First-principles data

When cubic Gd<sub>3</sub>Fe<sub>5</sub>O<sub>12</sub> (gadolinium iron oxide) in No. 230 is calculated with r²SCAN+U shifted to the HSE06 gap, the refractive index extrapolated to infinite wavelength is 2.13, the electronic part of the relative permittivity (ε<sub>el</sub>) is 4.52, the refractive index at a wavelength of 589 nm is 2.20, the Abbe number V<sub>d</sub> is 20, the direct absorption onset at α = 1 μm⁻¹ is 3.89 eV and the calculated blueshift of the absorption onset from the bandgap is 0.72 eV.